Calculated properties

hexagonal intermetallic Ca2Au7Zn12 (P-6); r²SCAN; E_form: -0.37 eV/atom
monoclinic intermetallic Pd5Ag6 (C2/m); r²SCAN; E_form: 0.01 eV/atom
hexagonal intermetallic W4Cr3 (P6/mmm); r²SCAN; E_form: 0.21 eV/atom
Cs4KCd3F12 (Im-3m); r²SCAN; E_form: -2.65 eV/atom
triclinic NiInF6 (nickel indium fluoride) (P-1); r2SCAN+U; E_form: -2.31 eV/atom
monoclinic Cs3Tm2YS6 (cesium thulium yttrium sulfide) (C2/m); r2SCAN+rVV10; E_form: -2.18 eV/atom
SrAg4Bi (F-43m); r²SCAN; E_form: -0.25 eV/atom
orthorhombic intermetallic Au4Zn2Ga (Cmcm); r²SCAN; E_form: -0.14 eV/atom
hexagonal lanthanum fluoride (LaF3) (P63/mmc); r²SCAN; E_form: -4.49 eV/atom; vs measured: LaF3 (P-3c1): formation enthalpy -1699.5 kJ/mol (298 K)
orthorhombic BaLaNO (Pmc21); r²SCAN; E_form: -2.06 eV/atom
tetragonal Ba2AgGa4Si3 (barium silver gallium silicide) (P-4m2); r²SCAN; E_form: -0.31 eV/atom
tetragonal intermetallic NbCuAl (I4mm); r²SCAN; E_form: -0.26 eV/atom